Calculated properties

* Al(CH2CHCH2)(CH3) adsorbed on Al/Ir-terminated IrAl(110): rev-vdW-DF2 shortest bond from adsorbate Al to surface Ir 2.53 Å, shortest bond from adsorbate Al to surface Al 2.60 Å, shortest bond from adsorbate C to surface Ir 2.20 Å, shortest bond from adsorbate C to surface Al 2.33 Å, longest C-C bond length within the adsorbate 1.51 Å, longest Al-C bond length within the adsorbate 2.19 Å